First-principles data

H-type MoS₂/WS₂ heterobilayer with AbA/CbC stacking (bottom/top), sites lettered from the bottom, anions in capitals, strained to a common lattice, in an applied vertical field D/ε0, positive upward, atoms held fixed / LDA (remark: not checked against measurements) / out-of-plane electronic polarizability per unit area divided by ε_0 (slope of potential step vs. field): 10.36 angstrom
CH3 adsorbed on bare RuAl(110), coverage 1.00 per nm², intact / RPBE (remark: the same calculation in r2SCAN+rVV10 missed its lab check) / adsorption energy E_ads (negative = exothermic): -1.60 eV
single ruthenium adatom on copper (110) subjected to 3% in-plane biaxial compression / r²SCAN+rVV10 / d_min(adatom–Cu) at the saddle point of the lowest-energy hopping path: 2.36 angstrom / height h at the TS of the most favorable hop, above the top atom of the clean surface: 1.16 angstrom / Bader charge at the transition state of the lowest-barrier hop: -0.06 e / Hirshfeld spin moment (absolute value) of the diffusing adatom at the top of the lowest hopping barrier: 2.17 μ_B
CaRu₂As₂ in I4/mmm, r2SCAN structure / HSE06 / Fermi velocity averaged over the Fermi surface: 7.54 ×10⁵ m/s
single Si-for-Sc substitution 4.9 Å under the mixed Al–Sc termination of Al₃Sc(111) / RPBE on rescaled rev-vdW-DF2 geometries (remark: the same calculation in rev-vdW-DF2 missed its lab check on pure metals) / Si_Sc defect formation energy with chemical potentials from solid Si and solid Sc: 2.96 eV
wurtzite ZnO alloyed with Li and Y at 16.7% and 16.7% of the cation sites, respectively, stress-free, one quasi-random Zn32Li8Y8O48 cell, single domain / PBEsol (remark: not checked against measurements) / stress-form piezoelectric constant (e33): 1.59 C/m2 / stress-form piezoelectric constant (e31): -0.50 C/m2 / stress-form piezoelectric constant (e15): -0.40 C/m2 / effective piezoelectric stress coefficient e31,f of a clamped film: -1.39 C/m2
Rh(100) + 10.5 O/nm² (adsorbed on the bare surface), 1.15 nm² cell / RPBE//r²SCAN+rVV10 (remark: a rebuilt layer, which a real surface needn't reach; r2SCAN+rVV10 missed its lab check on level shifts) / work function: 5.85 eV / ΔΦ relative to the unmodified surface: 0.93 eV
P21/c polymorph of HfO₂ with an overall cation-site Y occupancy of 6.25%, a compensating O-site vacancy fraction of 1.56% and the dopants ordered to fill contiguous cation planes one at a time, perpendicular to the polar polymorph's c axis, stress-free, Hf30Y2O63 cell / r²SCAN+rVV10 / average Bader charge of Y: 2.21 e / average Bader charge of Hf: 2.72 e / average Bader charge of O: -1.37 e
amorphous-phase GaF₃, reaction Ga* + 3 F* + 2 Hhfac(g) → Ga vacancy + GaF(hfac)2(g) + 2 HF(g) at a top Ga atom (originally bonded to 5 F), 1.39 nm² cell / r²SCAN+rVV10 (remark: this method missed its lab check on which materials etch; one site of one small amorphous model) / energy of the overall reaction per atom removed: 2.03 eV
diamond cubic Si in Fd-3m, Au migration by the interstitial mechanism, path: the lowest for long-range travel, charge +1 / HSE06 (remark: the same calculation in r2SCAN missed its lab check) / activation volume for migration (positive when the barrier increases with pressure): -3.5 Å³ / strain derivative of the migration barrier for biaxial strain in the (001) plane (tensile positive): 27 meV/% / min. dE_m/dε over orientations (uniaxial stress ∥ [110], tensile ε > 0): 8 meV/% / highest change in migration barrier per unit tensile strain over all orientations, uniaxial stress along [110]: 17 meV/%
Ir_n cluster (n = 4) on silylated α-cristobalite SiO₂(101) (OSiMe3 coverage 2.4 nm⁻², OH coverage 2.4 nm⁻²), unreacted with the surface / r²SCAN+rVV10 (remark: this method missed its lab check; may include a change of the surface itself; an atom lies within the surface; rests on an intact structure that is metastable against reacting with the surface; the flat form isn't level) / energy of the heaped or upright form less the flat-lying form: 0.36 eV
amorphous In-Ga-Zn-O (In:Ga:Zn = 2:1:2), O atom (bonded to 2 In, 1 Ga and 1 Zn at 1.87 to 2.22 Å), defect-free, quenched sample 2 / HSE06 on r²SCAN geometries (remark: such values missed their lab check; a learned potential made the glass) / nuclear quadrupole coupling constant C_Q of ¹⁷O: -1.93 MHz
the gas-phase dissociation AlH3 → AlH2 + H / ωB97M-V//ωB97X-D3(BJ) (remark: not checked against measurements) / bond dissociation energy at 0 K: 3.64 eV
amorphous In-Ga-Zn-O (In:Ga:Zn = 3:1:2), O atom (bonded to 3 In and 1 Zn; 2.81 Å from the defect) at an O vacancy holding one H (charge +1; as H on metal; the missing O was bonded to 4 In; nearest metals In at 2.1 Å, In at 2.3 Å, In at 2.3 Å, In at 2.5 Å and Ga at 3.5 Å) / r²SCAN (remark: such values missed their lab check; a learned potential made the glass) / nuclear quadrupole coupling constant C_Q of ¹⁷O: 3.82 MHz / quadrupolar asymmetry: 0.51
amorphous InGaZnO4 of low density (5.24 g/cm³), O atom (bonded to 2 In and 2 Zn; 2.89 Å from the defect) at interstitial H (charge -1; as H on metal; nearest metals Zn at 1.8 Å, In at 1.9 Å, Zn at 2.7 Å, Ga at 2.7 Å and In at 2.8 Å) / r²SCAN (remark: such values missed their lab check; a learned potential made the glass; usually not the lowest form at this charge; includes a lasting rearrangement of the glass) / nuclear quadrupole coupling constant C_Q of ¹⁷O: 2.25 MHz / quadrupolar asymmetry: 0.51
mono-Br-terminated Ge(100)-(2×1) (one Br bonded to each dimer atom), etch step (*Ge)2(*GeBr)GeBr → the surface without it + GeBr2(g) (GeBr2 leaving, with its neighbour's Br), 1.28 nm² cell / r²SCAN+rVV10 (remark: this method missed its lab check on desorption; for the first to leave a perfect terrace) / reaction energy including product desorption: 3.81 eV / E_des(product): 0.87 eV